DFT results

Crystal & Space group & Case & measured & Method & Remark & Result \\
\hline
hexagonal lanthanum bromide & - & - & formation enthalpy -208 kcal/mol (298 K) & MS2 & - & formation energy -2.22 eV per atom \\
CoNiTa4 & P4/mmm & 1 + 1 superlattice & - & revTPSS & - & magnetic moment 0.21 μB per atom \\
HfMoCN & P-3m1 & superlattice with 2/2 periodicity & - & LDA & doubtful: it includes the strain energy of another functional's geometry & formation energy -0.66 eV per atom \\
Sn2S2SeTe & Pm & - & - & LDA & - & calculated band gap 0.00 eV \\
HfTiGe2 & Amm2 & - & - & PET-MAD-S 1.6 (machine-learned potential) & - & formation energy -0.45 eV per atom \\
ZrSnSi4C2Ge4 & Pmm2 & 1 + 1 superlattice & - & PBEsol & - & volume 18.7 Å³ per atom \\
GaTe (gallium telluride) & - & nanosheet, bilayer, 180° twist, Te above a hollow site & - & r2SCAN & - & ionization energy 5.03 eV \\
ZnCdTe2 & P-4m2 & - & - & PBEsol & - & electron effective mass 0.07 electron masses \\